Computed values

PBEsol gives diffusion of the pair of substitutional S and a vacancy on Ti sites along the (131) twin boundary in C54 TiSi2 (with a the shortest axis and c the longest) (remark: not checked against measurements; may depend on the cell's width; the defect's lowest form includes an antisite, and might come apart) a defect formation energy at the boundary minus that of the same defect in bulk TiSi2 of -1.77 eV.

r2SCAN gives diffusion of the interstitial H along the coincidence interface of C54 TiSi2(001) with N-terminated wurtzite AlN(000-1) (4 surface cells matched to 9, twisted by 0.1°, AlN under 2.5% and 1.9% strain, shortest axis taken as a and longest as c) (remark: this method missed its lab check; an idealized interface; some host atoms leave their sites in the lowest form) a defect formation energy at the boundary minus that of the same defect in bulk TiSi2 of -0.78 eV.